1. clean (0001) surface of ruthenium, surface Ru atom (bonded to 9 Ru, and to Al of the adsorbate; level with the adsorbate-free surface's top heavy atom) beside intact adsorbed AlCl3, areal coverage of 0.99 per square nanometer: PBEsol ΔSCF on r2SCAN+rVV10 geometries (remark: its lab check passed, but had no case like this; at best metastable, as a reacted form is lower) core-level Ru 3d5/2 binding energy (from the Fermi level, calibrated to one measured line) 279.54 eV, core-level Ru 3d5/2 binding-energy shift (relative to the substrate's own line) -0.46 eV
2. clean RuAl(110) surface, surface Ru atom (bonded to 6 Al and 4 Ru, and to C and Pt of the adsorbate; 0.2 Å above the adsorbate-free surface's top heavy atom) beside reacted Pt(MeCp)Me3 (split into C8H12Pt (on Al and Ru), CH3 (on Al and Ru) and H (on Ru)), areal coverage of 1.00 per square nanometer: PBEsol ΔSCF on r2SCAN+rVV10 geometries (remark: its lab check passed, but had no case like this; its calibration, in a metal, may not carry over; other products may be lower) core-level Ru 3d5/2 binding energy (from the Fermi level, calibrated to one measured line) 279.00 eV
3. hydrogen-passivated Si(111) surface with one H per outermost Si atom, Ru atom (in H2O4Ru; bonded to 4 O, and to 3 Si of the surface) of reacted RuO4 (split into Ru (on Si), 2 × OH (with H from the slab, on Si) and 2 × O (on Si)), areal coverage of 0.87 per square nanometer: r2SCAN ΔSCF on r2SCAN+rVV10 geometries (remark: its lab check passed, but had no case like this; its calibration, in a metal, may not carry over; other products may be lower; less sure, as electrons probably drifted into a level that the hole pulls down; less sure for a transition metal in a compound) core-level Ru 3d5/2 binding energy (from the vacuum level of the adsorbate-free surface, calibrated to one measured line) 283.39 eV